Calculated properties

Task: estimate the DFT-r2SCAN result for Ni7Co2O9 in Fm-3m.
Answer: net magnetic moment μ 0.0 Bohr magnetons per atom

Q: What does HSEsol give for Ge2OSSr6 in P2_1/c?
A: The net magnetic moment μ is 0.0 Bohr magnetons per atom.

Q: What does DFT-r2SCAN give for Gd3LuTi4O14 in C2 (remark: the magnetic order is undecided)?
A: The net magnetic moment μ is 0.3 Bohr magnetons per atom.

Task: estimate the DFT-r2SCAN result for AsS6Ta3 in P6_322.
Answer: net magnetic moment μ 0.0 Bohr magnetons per atom

Task: estimate the HSEsol result for BaHfO6TaTl in F-43m.
Answer: net magnetic moment μ 0.0 Bohr magnetons per atom

Task: estimate the DFT-HSE06 result for monoclinic BaBiO3 in C2/m.
Answer: net magnetic moment μ 0.0 Bohr magnetons per atom

Q: What does DFT-r2SCAN give for BC6Na in P-6?
A: The net magnetic moment μ is 0.0 Bohr magnetons per atom.

Task: estimate the DFT-r2SCAN result for Co5Ga4Ge in P2_12_12_1.
Answer: net magnetic moment μ 0.4 Bohr magnetons per atom

Q: What does DFT-HSE06 give for AlInLa2O6 in P2_1/c?
A: The net magnetic moment μ is 0.0 Bohr magnetons per atom.

Task: estimate the DFT-HSE06 result for Mg2O8RhSbSn in C2.
Answer: net magnetic moment μ 0.0 Bohr magnetons per atom

Q: What does DFT-r2SCAN give for Sr4O3F2 in R-3m?
A: The net magnetic moment μ is 0.0 Bohr magnetons per atom.

Q: What does DFT-r2SCAN give for Cs2Cu3GaS4 in Ibam?
A: The net magnetic moment μ is 0.0 Bohr magnetons per atom.

Task: estimate the DFT-r2SCAN result for ordered Sn0.5Ge0.5Te in P2_1/c.
Answer: net magnetic moment μ 0.0 Bohr magnetons per atom

Task: estimate the r2SCAN+U result for SrNiP2O7 in P21/c (remark: the magnetic order is undecided).
Answer: net magnetic moment μ 0.0 Bohr magnetons per atom

Q: What does DFT-PBEsol give for Al2BiPd2Rh in P4/nmm?
A: The net magnetic moment μ is 0.0 Bohr magnetons per atom.

Task: estimate the DFT-r2SCAN result for AlPdSi in F-43m.
Answer: net magnetic moment μ 0.0 Bohr magnetons per atom

Task: estimate the r2SCAN+rVV10 result for Al2C3Cd4Nb4Ti2 in P-3m1.
Answer: net magnetic moment μ 0.0 Bohr magnetons per atom

Task: estimate the r2SCAN+rVV10 result for F5H5Hg4O4 in P2_1.
Answer: net magnetic moment μ 0.0 Bohr magnetons per atom

Q: What does DFT-r2SCAN give for CaAs in P-62m?
A: The net magnetic moment μ is 0.0 Bohr magnetons per atom.

Task: estimate the DFT-r2SCAN result for Au3IrPd12Sb16 in P-3m1.
Answer: net magnetic moment μ 0.0 Bohr magnetons per atom

Task: estimate the r2SCAN+rVV10 result for Mo2O35V2W8 in P1.
Answer: net magnetic moment μ 0.0 Bohr magnetons per atom

Q: What does DFT-r2SCAN give for MgZnAl2As2Te2 in Pmc21?
A: The net magnetic moment μ is 0.0 Bohr magnetons per atom.

Q: What does DFT-r2SCAN give for CoPt2Al2 in I4/mmm?
A: The net magnetic moment μ is 0.0 Bohr magnetons per atom.

Task: estimate the DFT-r2SCAN result for Al38VN39 in P31m (remark: the magnetic order is undecided).
Answer: net magnetic moment μ 0.0 Bohr magnetons per atom

Task: estimate the r2SCAN+U+rVV10 result for Cu15O16 in P-1.
Answer: net magnetic moment μ 0.0 Bohr magnetons per atom

Task: estimate the r2SCAN0 result for BeMg15O16 in P4_2/nmc.
Answer: net magnetic moment μ 0.0 Bohr magnetons per atom

Q: What does DFT-r2SCAN give for Ba24LaO25 in R-3m?
A: The net magnetic moment μ is 0.0 Bohr magnetons per atom.

Q: What does DFT-r2SCAN give for Ir3Sn2Y in P6mm?
A: The net magnetic moment μ is 0.0 Bohr magnetons per atom.

Q: What does DFT-r2SCAN give for N8Si3SnSr4 in P1?
A: The net magnetic moment μ is 0.0 Bohr magnetons per atom.

Task: estimate the r2SCAN+U result for AlMoO3 in R-3.
Answer: net magnetic moment μ 0.0 Bohr magnetons per atom

Q: What does r2SCAN+U+rVV10 give for TiO2-II in Pbcn?
A: The net magnetic moment μ is 0.0 Bohr magnetons per atom.

Task: estimate the DFT-HSE06 result for Cl3O6Sb5 in R-3c.
Answer: net magnetic moment μ 0.0 Bohr magnetons per atom